According to PBEsol, orthorhombic Pbcn HfO2 (polar-phase (001) in-plane lattice, ε_∥ = 0%, this phase in its lowest-energy epitaxial orientation) (remark: not checked against measurements) has a shortest lattice parameter of the pseudocubic cell of 5.018 Å, an intermediate edge length of the pseudocubic cell of 5.228 Å and a long-axis lattice parameter of the pseudocubic cell of 5.620 Å.

According to r²SCAN, m-phase Hf0.5Zr0.5O2 (P21/c), La dopant at 6.25% of cation sites, O vacancies at 1.56% (charge-compensating) and 1.56% (uncompensated) of O sites (zero pressure, one Hf15Zr15La2O62 SQS) (remark: not checked against measurements) has a shortest lattice parameter of the pseudocubic cell of 5.145 Å, an intermediate edge length of the pseudocubic cell of 5.237 Å and a long-axis lattice parameter of the pseudocubic cell of 5.323 Å.

At the r²SCAN+rVV10 level, monoclinic (P21/c) HfO2 with Y on 6.25% of the cation sites and Nb on 6.25% of the cation sites (clamped to the polar phase's (001) plane at +2% biaxial strain, in its own lowest orientation, one quasi-random Hf28Y2Nb2O64 cell) (remark: not checked against measurements) shows a shortest lattice parameter of the pseudocubic cell of 5.125 Å, an intermediate edge length of the pseudocubic cell of 5.131 Å and a long-axis lattice parameter of the pseudocubic cell of 5.345 Å.

According to PBEsol, Ti-doped tetragonal ZrO2 (P42/nmc) with 3.12% of the cation sites substituted (zero pressure, one Zr31TiO64 SQS) (remark: not checked against measurements) has a shortest lattice parameter of the pseudocubic cell of 5.064 Å, an intermediate edge length of the pseudocubic cell of 5.064 Å and a long-axis lattice parameter of the pseudocubic cell of 5.176 Å.

At the PBEsol level, dysprosium-doped HfO2, monoclinic P21/c polymorph, 6.25% cation-site substitution, 1.56% of O sites vacant as compensation (zero pressure, one Hf30Dy2O63 SQS) (remark: not checked against measurements) shows a shortest lattice parameter of the pseudocubic cell of 5.133 Å, an intermediate edge length of the pseudocubic cell of 5.185 Å and a long-axis lattice parameter of the pseudocubic cell of 5.298 Å.

At the r²SCAN+rVV10 level, t-ZrO2 (space group P42/nmc) with uncompensated vacancies on 3.12% of the O sublattice (Zr32O62 supercell in its lowest-energy orientation, clamped to the +2% biaxially strained (111) plane of the polar phase) (remark: not checked against measurements) shows a shortest lattice parameter of the pseudocubic cell of 5.109 Å, an intermediate edge length of the pseudocubic cell of 5.110 Å and a long-axis lattice parameter of the pseudocubic cell of 5.238 Å.

At the LDA level, polar o-Hf0.5Zr0.5O2 with 6.25% of the cations replaced by Al and 1.56% of the O sites left vacant as compensation (-3% biaxial strain relative to the polar phase's (001) plane, lowest-energy orientation for this phase, one Hf15Zr15Al2O63 SQS cell) (remark: not checked against measurements) shows a shortest lattice parameter of the pseudocubic cell of 4.828 Å, an intermediate edge length of the pseudocubic cell of 5.023 Å and a long-axis lattice parameter of the pseudocubic cell of 5.238 Å.

At the r²SCAN+rVV10 level, tetragonal P42/nmc ZrO2 with Sr substituting 9.38% of the cation sites and charge-compensating vacancies on 4.69% of the O sites (zero pressure, one Zr29Sr3O61 SQS) (remark: not checked against measurements; the tetragonal cell is distorted, and is tetragonal only on average; nearer to cubic than to tetragonal) shows a shortest lattice parameter of the pseudocubic cell of 5.141 Å, an intermediate edge length of the pseudocubic cell of 5.156 Å and a long-axis lattice parameter of the pseudocubic cell of 5.166 Å.

According to r²SCAN, monoclinic (P21/c) ZrO2 (clamped to the polar phase's (011) plane at +3% biaxial strain, in its own lowest orientation) (remark: not checked against measurements) has a shortest lattice parameter of the pseudocubic cell of 4.943 Å, an intermediate edge length of the pseudocubic cell of 5.095 Å and a long-axis lattice parameter of the pseudocubic cell of 5.445 Å.

According to PBEsol, tetragonal (P42/nmc) Hf0.5Zr0.5O2 with Sr on 3.12% of the cation sites and compensating vacancies on 1.56% of the O sites (clamped to the polar phase's (111) plane at +2% biaxial strain, in its own lowest orientation, one quasi-random Zr16Hf15SrO63 cell) (remark: not checked against measurements; the tetragonal cell is distorted, and is tetragonal only on average) has a shortest lattice parameter of the pseudocubic cell of 5.099 Å, an intermediate edge length of the pseudocubic cell of 5.109 Å and a long-axis lattice parameter of the pseudocubic cell of 5.215 Å.

At the r²SCAN+rVV10 level, tetragonal P42/nmc Hf0.5Zr0.5O2 with Ga substituting 12.5% of the cation sites and charge-compensating vacancies on 3.12% of the O sites (0% biaxial strain relative to the polar phase's (001) plane, lowest-energy orientation for this phase, one Hf14Zr14Ga4O62 SQS cell) (remark: not checked against measurements; the tetragonal cell is distorted, and is tetragonal only on average) shows a shortest lattice parameter of the pseudocubic cell of 5.015 Å, an intermediate edge length of the pseudocubic cell of 5.052 Å and a long-axis lattice parameter of the pseudocubic cell of 5.251 Å.

At the HSE06 level, iron-doped HfO2, monoclinic P21/c polymorph, 12.5% cation-site substitution, 3.12% of O sites vacant as compensation (zero pressure, one Hf28Fe4O62 SQS) (remark: not checked against measurements) shows a shortest lattice parameter of the pseudocubic cell of 5.116 Å, an intermediate edge length of the pseudocubic cell of 5.143 Å and a long-axis lattice parameter of the pseudocubic cell of 5.297 Å.